DFT (r2SCAN) predicts that Co2Bi2O7 [Fd-3m, cubic] has a maximum atomic magnetic moment μ_max of 0.40 Bohr magnetons, a net magnetization of 0.19 T and a ferromagnetic stabilization energy relative to the lowest competing magnetic order of 34 meV per magnetic atom.

r2SCAN+U+rVV10 predicts that Co2TiO6Te [P-3, trigonal] has a maximum atomic magnetic moment μ_max of 2.62 Bohr magnetons, a net magnetization of 0.00 T and a ferromagnetic stabilization energy relative to the lowest competing magnetic order of -3 meV per magnetic atom.

DFT (r2SCAN) gives ScFeRh2 [Fm-3m] a maximum atomic magnetic moment μ_max of 3.53 Bohr magnetons, a net magnetization of 0.90 T, a magnitude of the spin polarization at the Fermi level of 57 % and a ferromagnetic stabilization energy relative to the lowest competing magnetic order of 123.5 meV per magnetic atom.

DFT (r2SCAN) predicts that BiSr2 [P4/nmm, tetragonal] has a maximum atomic magnetic moment μ_max of 0.21 Bohr magnetons, a net magnetization of 0.00 T and a ferromagnetic stabilization energy relative to the lowest competing magnetic order of -6 meV per magnetic atom.

r2SCAN+U predicts that Mn4HgY2Te4O24 [P-1, triclinic] has a maximum atomic magnetic moment μ_max of 2.56 Bohr magnetons, a net magnetization of 0.00 T and a ferromagnetic stabilization energy relative to the lowest competing magnetic order of -1 meV per magnetic atom.

r2SCAN+U predicts that Co3Sr4IO12 [R-3, rhombohedral] has a maximum atomic magnetic moment μ_max of 2.82 Bohr magnetons, a net magnetization of 0.00 T and a ferromagnetic stabilization energy relative to the lowest competing magnetic order of -155 meV per magnetic atom.

DFT (r2SCAN) gives NiPd4Cu [P-3m1] (remark: the magnetic order is undecided) a maximum atomic magnetic moment μ_max of 1.15 Bohr magnetons, a net magnetization of 0.00 T, a magnitude of the spin polarization at the Fermi level of 0.00 % and a ferromagnetic stabilization energy relative to the lowest competing magnetic order of -1 meV per magnetic atom.

DFT (r2SCAN) predicts that Ti9Ni7O24 [R3, rhombohedral] (remark: the magnetic order is undecided) has a maximum atomic magnetic moment μ_max of 1.62 Bohr magnetons, a net magnetization of 0.12 T and a ferromagnetic stabilization energy relative to the lowest competing magnetic order of -2 meV per magnetic atom.

DFT (r2SCAN) gives NbAsS2 [P-3m1] a maximum atomic magnetic moment μ_max of 0.43 Bohr magnetons, a net magnetization of 0.00 T, a magnitude of the spin polarization at the Fermi level of 0.00 % and a ferromagnetic stabilization energy relative to the lowest competing magnetic order of -6 meV per magnetic atom.

DFT (r2SCAN) predicts that ZrTiCo4 [F-43m] has a maximum atomic magnetic moment μ_max of 1.48 Bohr magnetons, a net magnetization of 0.60 T and a magnitude of the spin polarization at the Fermi level of 8 %.

r2SCAN+rVV10 predicts that Cr8Sr5RbP8 [Amm2, orthorhombic] has a maximum atomic magnetic moment μ_max of 2.84 Bohr magnetons, a net magnetization of 0.00 T, a magnitude of the spin polarization at the Fermi level of 0.00 % and a ferromagnetic stabilization energy relative to the lowest competing magnetic order of -186 meV per magnetic atom.

DFT (r2SCAN) gives TiVMnFe [F-43m] a maximum atomic magnetic moment μ_max of 2.40 Bohr magnetons, a net magnetization of 0.23 T, a magnitude of the spin polarization at the Fermi level of 8 % and a ferromagnetic stabilization energy relative to the lowest competing magnetic order of -17 meV per magnetic atom.

r2SCAN+rVV10 predicts that Zn7Hf3Sr2 [R-3m, rhombohedral] (remark: the magnetic order is undecided) has a maximum atomic magnetic moment μ_max of 0.04 Bohr magnetons, a net magnetization of 0.01 T and a magnitude of the spin polarization at the Fermi level of 4 %.

r2SCAN+U predicts that pseudobrookite TiFe2O5 has a maximum atomic magnetic moment μ_max of 3.90 Bohr magnetons, a net magnetization of 0.00 T and a ferromagnetic stabilization energy relative to the lowest competing magnetic order of -116 meV per magnetic atom.

DFT (r2SCAN) gives Ni2O3 [R-3, rhombohedral] a maximum atomic magnetic moment μ_max of 1.47 Bohr magnetons, a net magnetization of 0.00 T and a ferromagnetic stabilization energy relative to the lowest competing magnetic order of -19.2 meV per magnetic atom.

r2SCAN+U gives WMn2O6 [P4_2/mnm, tetragonal] a maximum atomic magnetic moment μ_max of 3.39 Bohr magnetons, a net magnetization of 0.00 T and a ferromagnetic stabilization energy relative to the lowest competing magnetic order of -20 meV per magnetic atom.